At the DFT-PBEsol level, Ag2NiPd3V6 (C2/m) shows a N(E) within ~0.4 eV of E_F of 1.040 states/eV per atom, a Hill-averaged shear modulus G_H of 80.25 GPa, a VRH Young's modulus of 212.1 GPa, a largest normal-mode wavenumber at the simulation cell's Brillouin-zone center of 275.7 cm-1, an E_mix (ref. V2PdAg and V2PdNi, both P4/mmm) of 8.246 meV atom⁻¹ and a ν (Hill average) of 0.321.

According to r2SCAN+rVV10, a (100)-oriented AlAuTi surface (I4mm) (8.8 Å film) has a N(E) within ~0.2 eV of E_F of 0.714 states/eV per atom.

According to GLLB-SC, Ga4Si2TeSe (I-4) has an effective mass of electrons of 0.19 m0.

According to DFT-PBEsol, the (001) surface of Sc2InN (Cmcm) (11.2 Å film) has a computed VBM–CBM gap of 0.00 eV.

At the SCAN+rVV10 level, a V_In^{0} center (site 3 of 4) in In7NP6 (Imm2) (28-atom cell) (remark: doubtful: the moment doesn't fit the electron count, so bands are partly filled on this k-mesh) shows a M_tot per cell of 1.671 μB and a max. atomic spin moment m_s of 0.647 μB.

At the DFT-HSE06 level, a Co_Cr center (site 2 of 3) in chromium sesquiselenide (P-31c) (1 in 16) shows a max. atomic spin moment m_s of 3.213 μB.

According to DFT-PBEsol, a Si_Ru^{0} center (14-fold site) in Ru5Si3 (P6_3/mcm) (32-atom cell) has a N(E) within ~0.4 eV of E_F of 0.617 states/eV per atom.

According to DFT-r2SCAN, a V_Fe^{0} center (site 1 of 3) in NiFe5B6 (Amm2) (36-atom cell) has a N(E) within ~0.4 eV of E_F of 0.497 states/eV per atom, an electron spin polarization in an energy window around E_F of -28.10 %, a M_tot per cell of 19.5 μB and a max. atomic spin moment m_s of 1.853 μB.

At the TASK level, the (010) surface of Hg3STe2 (Cmc21) (3.8 Å film) shows a computed VBM–CBM gap of 1.48 eV.

According to HSE06+D3, Mg2SrI6 (C2/m) has a computed VBM–CBM gap of 4.40 eV.

According to DFT-HSE06, the (001) surface of YRe4Si2 (P42/mnm) (10.3 Å film) (remark: doubtful: it includes the strain energy of another functional's geometry) has a surface formation energy of 3.04 J/m².

At the DFT-r2SCAN level, Pb2Al2PdNi (P-4m2) shows a computed VBM–CBM gap of 0.00 eV.